Simulation summary

We ran r²SCAN+rVV10 on TaTe2 [C2/m] (no spin) and found that its volume is 27 Å³/atom.